| Crystal | System | Method | Remark | Result |
|---|---|---|---|---|
| O vacancy with added H and OH near the interface of nitrided SiO2 on the polar faces of 4H-SiC | 0.9 Å into the amorphous SiO2 from interface 1, the Si face, (0001), of 4H-SiC against nitrided SiO2 | HSE06 | one site in one model; a lower structure may be missing; this method missed its lab check | transition level above valence band of 4H-SiC (+2/0) 1.10 eV |
| near-interface V_C at Al2O3/4H-SiC(0001) | 1.4 Å into the 4H-SiC from interface 1, the Si face, (0001), of 4H-SiC against Al2O3, at a site bonded to 4 Si | r2SCAN | one site in one model; one charge is only metastable; the defect moves or rebonds away from this site; not converged with the cell's size; the same calculation in HSE06 missed its lab check | transition level above valence band of 4H-SiC (+4/+3) -0.19 eV; transition level above valence band of 4H-SiC (+4/+2) -0.19 eV; transition level above valence band of 4H-SiC (+3/+2) -0.18 eV |